{"formula": "vacuum-separated Hf₀.₅Zr₀.₅O₂ (001) slab containing 6 cation planes and constructed from the antipolar orthorhombic structure (space group Pbca)", "case": "indices on a 10.0×5.2×5.1 Å cell, alternating Hf and Zr planes, no adsorbates, 2 Y substituting Hf plus 1 O vacancy per 53 Å² supercell, dopants in the mid-film layers", "xc": "r²SCAN+rVV10", "remark": "not checked against measurements", "mean effective co-ordination number of yttrium": 7.0, "average nearest-neighbor bond length of Y [Å]": 2.290, "⟨q_Bader⟩ of Y [e]": 2.25, "d_min(Y–Y) [Å]": 4.85, "minimum distance r_min from Y to the O vacancy site [Å]": 3.25, "average bond vector change in regions remote from the dopants [Å]": 0.13}
{"formula": "hexagonal pentatitanium trisilicide", "sg": "P6₃/mcm, No. 193", "case": "interstitial Os diffusion", "xc": "r2SCAN", "magnetic moment of the osmium atom in the minimum-energy configuration [μ_B]": 0, "relaxation volume in the lowest-energy state [Å³]": 17.0, "closest Os-Ti contact in the lowest-energy structure [Å]": 2.26, "closest Os-Si contact in the lowest-energy structure [Å]": 2.91}
{"formula": "β-Si₃N₄(0001) with 6.0 NH₂/nm² and 6.0 NH/nm²", "case": "band of the bend of CH bonded to two C and Ru (the 4th highest in wavenumber of 4 such; 5 modes per cell) at the reacting site after the step N-H* + RuCp2 → N-Ru(C5H5)* + CpH, 1.5 nm² supercell", "xc": "r²SCAN+rVV10", "remark": "not checked against measurements; the product may have lower forms", "integrated IR absorption intensity per cell, polarised along the surface normal [km/mol]": 36}
{"formula": "bare Mo(110)", "case": "C atom (bonded to H and 2 C, and to 3 Mo of the surface) of intact adsorbed Ru(EtCp)2, coverage 0.89 per nm²", "xc": "RPBE ΔSCF on r²SCAN+rVV10 geometries", "remark": "not checked against measurements; partly dissociated, with a bond stretched by over 18%", "ΔEB(C 1s) after adding the work function Φ of the adsorbate-free surface, relative to C bound to H, 2 C and Ru in gaseous (EtCp)2Ru (1.43, 1.43 and 2.18 Å from its non-H neighbors) [eV]": -0.84}
{"formula": "LaCl3(10-10)", "case": "reaction La(acnac)2* + Cl* + Hacnac(g) → La(acnac)3* + HCl(g) (acnac = 4-iminopent-2-en-2-olate) at a top La atom (originally bonded to 8 Cl), 1.96 nm² cell", "xc": "ωB97M-V//r²SCAN+rVV10", "remark": "not checked against measurements; a state may be metastable", "ΔE_rxn for the ligand-uptake step [eV]": 0.69}
{"formula": "Y₂Si₂O₇ glass", "case": "reaction Y-O + NH3 → Y-NH2 + H-O of one molecule with one Y-O bond, one representative bond of length 2.37 Å between the attacked Y (bound to 7 O) and the departing O (bound to 1 Si and 2 Y, at 87° and 129° to the bond)", "xc": "r²SCAN on r²SCAN+rVV10 geometries", "remark": "not checked against measurements; a learned potential made the glass; other bonds change too; the search is unsure in glasses with a metal", "encounter complex energy relative to the infinitely separated molecule and glass [eV]": 2.06}
{"formula": "Fe on B's site in free-standing monolayer h-BN", "xc": "dielectric-dependent range-separated hybrid r²SCAN", "most stable charge state for EF at midgap [e]": 0.00, "largest stable q (signed) [e]": 1, "most negative stable charge state [e]": -1}
{"formula": "an O vacancy holding one H in amorphous Sn-Zn oxide (Sn:Zn = 1:1)", "xc": "r2SCAN", "remark": "a learned potential made the glass; not checked against measurements", "std. dev. of ΔEr per H over sites, vacancy filled from H₂ gas, charge 0 when empty and +1 when filled, Fermi level at the conduction band minimum [eV]": 0.41, "std. dev. of ΔEr per H over sites, vacancy filled from H₂ gas, charge +2 when empty and +1 when filled, Fermi level at the conduction band minimum [eV]": 0.33}
{"formula": "hexagonal elemental ruthenium", "sg": "P6₃/mmc, No. 194", "case": "freestanding 2.99-nm-thick (0001)-oriented thin film, 14-atomic-layer slab, ordered H adsorption on the top side at a coverage of 7.9 × 10¹⁴ atoms/cm²", "xc": "RPBE on rescaled r²SCAN geometries", "remark": "not checked against measurements", "adsorption energy per H atom relative to ½ H₂ (negative = bound, no ZPE) [eV]": -0.46}
{"formula": "amorphous mixed oxide of indium, gallium and zinc in the atomic proportions 1:4:1", "case": "O atom (bonded to 2 Ga and 1 Zn; 2.62 Å from the defect) at an O vacancy holding two H (charge 0; as two H on metals; the missing O was bonded to 2 Ga and 1 Zn; nearest metals Ga at 1.8 Å, Ga at 2.4 Å, Zn at 2.6 Å, Ga at 3.0 Å and Ga at 3.6 Å)", "xc": "LAK on r²SCAN geometries", "remark": "such values missed their lab check; a learned potential made the glass; includes a lasting rearrangement of the glass", "¹⁷O NMR quadrupolar coupling parameter C_Q [MHz]": 5.15}
{"formula": "Cu (fcc) sigma-9 (114)[11̄0] symmetric tilt boundary containing Pd", "case": "solute on the Cu site 3.2 Å away from the interface plane, boundary area of 1.08 nm² per solute atom", "xc": "r2SCAN", "remark": "this method missed its lab check", "segregation energy ΔE_seg from a bulk Cu substitutional site (negative if bound) [eV]": 0.04}
{"formula": "amorphous gallium zinc oxide with an atomic Ga:Zn ratio of 1:5", "case": "O atom (bonded to 4 Zn; 3.16 Å from the defect) at interstitial H (charge -1; as H on metal; nearest metals Zn at 1.6 Å, Zn at 1.7 Å, Zn at 2.4 Å, Zn at 2.4 Å and Zn at 3.0 Å)", "xc": "HSE06 on r²SCAN geometries", "remark": "such values missed their lab check; a learned potential made the glass; usually not the lowest form at this charge", "¹⁷O NMR quadrupolar coupling parameter C_Q [MHz]": 2.77}
{"formula": "rock salt Al0.75Sc0.25N with Ti on 8.33% of the cation sites and C on 8.33% of the anion sites", "case": "stress-free, one quasi-random Al32Sc12Ti4C4N44 cell", "xc": "HSE06 on r²SCAN+rVV10 geometries", "remark": "not checked against measurements", "VBM position with the wurtzite VBM as zero, anion-aligned [eV]": 0.67, "CBM relative to wurtzite CBM (aligned at the anions) [eV]": -1.06}
{"formula": "clean anatase-TiO₂(101) slab", "case": "F atom (bonded to C, and to Ti of the surface; one of 2 alike) of intact adsorbed hexafluorobutadiene, θ = 0.86 nm⁻²", "xc": "r²SCAN on r²SCAN+rVV10 geometries", "remark": "at best metastable, as a reacted form is lower", "ground-state Bader charge of F [e]": -0.67, "Bader charge of F with the core hole (hole charge included) [e]": 0.03, "ΔN_Bader of the adsorbate (core-hole state minus ground state, overestimates charge transfer)": 0.08}
{"formula": "(101) surface of α-cristobalite SiO₂ with a single-silanol density of 4.9 nm⁻²", "case": "Si atom (in C6H18ClGaSbSi2; bonded to 3 C and Sb; one of 2 alike) of the adsorbed product of the step O-GaCl2* + Sb(SiMe3)3 → O-GaCl(Sb(SiMe3)2)* + SiMe3Cl (earlier: GaCl3 monomer binds at O-H and loses Cl as HCl), θ = 0.61 nm⁻²", "xc": "r²SCAN on r²SCAN+rVV10 geometries", "remark": "the product may have lower forms; less sure, as electrons probably drifted into a level that the hole pulls down", "Bader charge of Si with the core hole (hole charge included) [e]": 1.26, "ΔN_Bader of the adsorbate (core-hole state minus ground state, overestimates charge transfer)": 0.09}
{"formula": "amorphous indium zinc oxide with an atomic In:Zn ratio of 1:5", "case": "O atom (of a hydroxyl; neighbours Zn at 2.07 Å (which has 4 O), Zn at 2.10 Å (4 O), In at 2.20 Å (5 O); H at 0.982 Å; 0.98 Å from the defect) at interstitial H (charge -1; as a hydroxyl; nearest metals Zn at 2.3 Å, Zn at 2.3 Å, Zn at 2.6 Å, In at 2.6 Å and In at 2.6 Å)", "xc": "HSE06 ΔSCF on r²SCAN geometries", "remark": "a learned potential made the glass; metals trap two of the electrons, and in HSE06 such forms are almost never as stable as charge +1; without the cell's charged background, about 0.2 eV higher per unit of positive charge", "O 1s core-level shift (CLS) from the mean O binding energy in the pristine film [eV]": 1.94}
{"formula": "amorphous mixed oxide of indium, gallium and zinc in the atomic proportions 1:1:2", "case": "pristine, quenched model 8", "xc": "LAK ΔSCF on r²SCAN geometries", "remark": "such values missed their lab check; a learned potential made the glass", "shift in the average binding-energy separation (O 1s minus In 3d) with respect to crystalline In₂O₃ [eV]": 0.09, "shift of the average ΔBE (O 1s − Ga 2p) from its value in crystalline β-Ga₂O₃ [eV]": -0.34, "shift in the average binding-energy separation (O 1s minus Zn 2p) with respect to crystalline ZnO [eV]": -0.54}
{"formula": "the first transition state in the aqueous cleavage of the Sn-O bond of Sn(OH)3-OSn(OH)3 (a cluster model of SnO2) by H2SO4", "case": "3 further explicit waters, etchant at 1 mol/L, its parts already together, a path on which the metal first binds the new group; at this point: Sn-O forms", "xc": "ωB97M-V/SMD//B3LYP-D4", "Sn-O WBO (bond being formed)": 0.07}
{"formula": "zircon-type ZrSiO₄", "case": "Pd substitutional on Si", "xc": "HSE06", "remark": "less sure for a partly filled d or f shell; the host's gap may be too narrow", "charge-state transition level (0/+) referenced to the VBM [eV]": 1.07, "charge-state transition level (0/+) under the CBM [eV]": 5.38, "charge-state transition level (-/0) referenced to the VBM [eV]": 2.17, "charge-state transition level (-/0) under the CBM [eV]": 4.29, "charge-state transition level (2-/-) referenced to the VBM [eV]": 3.41, "charge-state transition level (2-/-) under the CBM [eV]": 3.05}
{"formula": "gas-phase dissociative ionization e⁻ + Hdmamp → (CH3)2NCHC(CH3)2OH⁺ + H + 2 e⁻", "case": "parent molecule: 1-dimethylamino-2-methyl-2-propanol", "xc": "CCSD(T)//ωB97X-D3(BJ)", "thermochemical threshold Eth(0 K) [eV]": 9.07}
{"formula": "aqueous oxidation of the Si-As bond of SiH2(OH)-AsH2 (a cluster model of arsenic-doped silicon) by H2O2 with HCl", "case": "3 more explicit waters, c(etchant) = 1 mol/L, etchant preassembled, oxidation in multiple steps", "xc": "LC-ωPBE-D3(BJ)/SMD//B3LYP-D4", "remark": "this method missed its lab check; no saddle was found, so a constrained structure stands in for it", "activation free energy from the separated reactants to the first transition state (Si–O bond formation) at 25 °C [kJ mol⁻¹]": 46.2}
{"formula": "amorphous In-Ga-Zn oxide (In:Ga:Zn = 3:2:1)", "case": "O atom (neighbours In at 2.06 Å (which has 6 O), In at 2.06 Å (6 O), In at 2.13 Å (6 O); 3.76 Å from the defect) at interstitial H (charge -1; as H on metal; nearest metals Ga at 1.5 Å, In at 2.3 Å, Ga at 3.4 Å, Ga at 3.7 Å and Zn at 3.8 Å)", "xc": "LAK on r²SCAN geometries", "remark": "such values missed their lab check; a learned potential made the glass; usually not the lowest form at this charge; includes a lasting rearrangement of the glass", "¹⁷O NMR quadrupolar coupling parameter C_Q [MHz]": 3.92, "ηQ": 0.50}
{"formula": "monoclinic hafnium(IV) oxide", "case": "H–W defect pair (Hᵢ–W_Hf), net spin moment: 2 μB for charge +1, 1 μB for charge 0, metastable defect configuration for charge +1", "xc": "DD-r²SCAN", "remark": "the carrier changes its orbital on the way; one vibration describes it poorly; the host also self-traps holes; such barriers missed their lab check, and real ones can be far lower", "classical hole trapping barrier from configuration-coordinate potential energy curves, defect charge 0 before capture [eV]": 0.34, "Eb (Marcus), hole capture, q = 0 [eV]": 0.13}
{"formula": "InAlP2 (P-4m2) with S on 6.25% of the P sites (1.4×10²¹ cm⁻³)", "case": "ordered alloy, periodic array of neutral dopants, at the undoped r2SCAN lattice, no spin-orbit coupling", "xc": "HSE06 on r²SCAN geometries", "remark": "this method missed its lab check; the sampled k-points may miss some valleys", "optical m* for n-type carriers [mₑ]": 0.423, "Drude plasma frequency [eV]": 2.11}
{"formula": "the gas-phase reaction Nb(SiH3)F4 → NbF4 + SiH3", "xc": "ωB97M-V//PBE0-D3(BJ)", "remark": "not checked against measurements", "Gibbs free energy change of the reaction at 700 K and 1 bar [kJ mol⁻¹]": 61}
{"formula": "Mn_6 on clean RuAl(110)", "case": "energetically best mounded or standing shape", "xc": "PBEsol", "min. d(Mn–Mn), intracluster [Å]": 2.12, "min. distance to a surface ruthenium atom [Å]": 2.43, "Q_Bader of the cluster [e]": 0.66, "net Hirshfeld spin moment of the cluster [μ_B]": 18.1, "adhesion energy of the cluster to the support, without cluster relaxation energy (positive = attractive) [eV]": 13.76}
{"formula": "m-phase HfO₂(001) on an amorphous SiO₂ layer", "case": "interstitial H (charge +1; 5.6 Å into the monoclinic HfO2 from the interface; nearest its centre are H at 0.0 Å, O at 1.0 Å and O at 2.1 Å) in a stack", "xc": "PBEsol on HSE06 geometries", "remark": "atoms' shifts narrowly missed their lab check; one small model of the interface", "defect-induced initial-state O 1s core-level shift for one atom 1.0 Å from the defect center [eV]": 1.62, "defect-induced initial-state O 1s core-level shift for one atom 2.1 Å from the defect center [eV]": 0.27, "defect-induced initial-state O 1s core-level shift for one atom 2.2 Å from the defect center [eV]": 0.25, "defect-induced initial-state O 1s core-level shift for one atom 2.4 Å from the defect center [eV]": 0.22, "defect-induced initial-state Hf 4f core-level shift for one atom 2.4 Å from the defect center [eV]": 0.26, "defect-induced initial-state Hf 4f core-level shift for one atom 2.5 Å from the defect center [eV]": 0.35}
{"formula": "bixbyite diindium trioxide", "sg": "Ia3̄, No. 206", "case": "Zn–Sn defect pair (Zn_In–Sn_In), charge +1, spin 1/2, on the In site with 6 O at a mean 2.19 Å and the In site with 6 O at a mean 2.19 Å, about C1 symmetry, nucleus: In with 6 O at 2.15 to 2.27 Å, 2.27 Å from the atom with the most spin", "xc": "DD-PBE0 on HSE06 geometries", "remark": "a lower, rearranged state exists; the isotropic part lacks core polarization", "isotropic part of the ¹¹⁵In hyperfine interaction [MHz]": -56.5, "¹¹⁵In anisotropic HF coupling A_aniso (A∥ = A_iso + 2A_aniso) [MHz]": -1.84}
{"formula": "gaseous Hf(OEt)4", "case": "name: tetraethoxohafnium", "xc": "binary-encounter-Bethe (BEB) theory on Hartree-Fock orbitals with an ωB97M-V threshold", "remark": "not checked against measurements", "10 eV total electron ionisation (EI) cross-section [Å²]": 0.169, "12 eV total electron ionisation (EI) cross-section [Å²]": 0.876, "15 eV total electron ionisation (EI) cross-section [Å²]": 3.18}
{"formula": "oxygen-vacancy–fluorine complex near the interface of an amorphous Al₂O₃ film on amorphous SiO₂", "case": "distance from interface 1 into the amorphous Al₂O₃: 2.1 Å", "xc": "HISS", "remark": "one site in one model; an unsure charge correction; a lower structure may be missing; not checked against measurements", "energy released on binding a free F atom, with the Fermi level at the valence-band maximum of amorphous Al₂O₃ [eV]": 2.17, "dissociation energy for release of a free F atom, EF at midgap of a-Al₂O₃ [eV]": 5.42}
{"formula": "Si₂₂C₂₂O₃₃H₆₆ model of organosilicate glass (SiCOH) with a methyl-to-silicon ratio of 1", "case": "reaction Si-CH3 + H2S → Si-SH + CH4 of one molecule with one Si-CH3 bond, for one 1.85 Å Si–C bond selected for low product energy, attacked Si coordinated by 2 O and 2 C, leaving C by 3 H and 1 Si, at 111°, 111° and 112° to the breaking bond", "xc": "rev-vdW-DF2 on r²SCAN+rVV10 geometries", "remark": "barely checked against measurements; the glass is a bond-switching model; probably about 0.2 eV too low, to judge by coupled cluster on molecules", "TS energy (relative to the isolated molecule and bare glass) [eV]": 1.96, "ΔE‡ relative to the molecule's lowest minimum beside the bond [eV]": 2.11}
{"formula": "diffusion of the Si vacancy along the coincidence interface of B20 CoSi(001) with O-terminated α-quartz SiO2(0001)", "case": "coincidence-site match of 8:7 surface cells, θ = 0°, SiO₂ strain 2.9%, 1.8%", "xc": "RPBE", "remark": "the same calculation in r2SCAN missed its lab check; an idealized interface; the host has moments that may be an artifact; not relaxed in its magnetic state; the interface was relaxed in a higher electronic state", "energy change on moving the defect from bulk CoSi to the boundary (negative if energetically favourable) [eV]": -1.33}